Mn at the Σ9 symmetric tilt GB in fcc Ir with boundary plane (221) and tilt axis [11̄0], 1.13 solute atoms per nm²
functional: r2SCAN
remark: this method missed its lab check
solute segregation energy from its most stable site in bulk Ir to the most favourable segregation site (negative for exothermic segregation): -0.15 eV